With PBEsol, we obtain for diffusion of the pair of substitutional Ta and a vacancy on Ti sites along the (011) twin boundary in C54 TiSi2 (cell setting with a < b < c) (remark: not checked against measurements) a segregation energy from the same defect in bulk TiSi2 (negative if bound) of -0.28 eV.